Simulation summary

crystal; space group; case; functional; remark; substitution energy E_sub [eV]
CdZn5S3Te3; P3m1; As substituting for Te (next to 1 Cd and 3 Zn), 1 in 9; AM05; doubtful: it includes the strain energy of another functional's geometry; 0.53
GaAlO3; R3; N substituting for O (site 2 of 2), 1 in 24; PBEsol; -; 5.04
CdZnO2; P3m1; Bi substituting for Cd, 1 in 9; PBE; doubtful: it includes the strain energy of another functional's geometry; 0.90
orthorhombic ordered Ge0.875Si0.125; Amm2; P replacing Si, site fraction 1/4; PBEsol; doubtful; 0.38
HfTi3Si4; Pm; Sc substituting for Hf, 1 in 4; PET-OMAD-S (machine-learned potential); -; 0.06
Ge5SiN8; R-3m; Al substituting for Ge (4-fold site), 1 in 10; PET-OMat-S (machine-learned potential); -; -1.37
CdZnS2; P-4m2; Al substituting for Cd, 1 in 8; r2SCAN; -; 0.35
trigonal ordered Cd0.5Zn0.5Te; P3m1; Al replacing Zn, site fraction 1/9; SevenNet-0+D3(BJ) (machine-learned potential); -; 0.04
trigonal Ag3ClBr2; P-3m1; Hg replacing Ag (next to 3 Br and 3 Cl), site fraction 1/12; r2SCAN; -; 0.80
chalcopyrite CuAlS2; I-42d; Zn replacing Cu, site fraction 1/8; PBE; -; 1.26
trigonal Ga5AlSb6; P3m1; Si replacing Ga (site 4 of 5), site fraction 1/15; PET-OMat-S (machine-learned potential); -; 1.03
tetragonal CdCl2; P-4m2; In replacing Cd, site fraction 1/8; PBE+D3(BJ); -; 0.93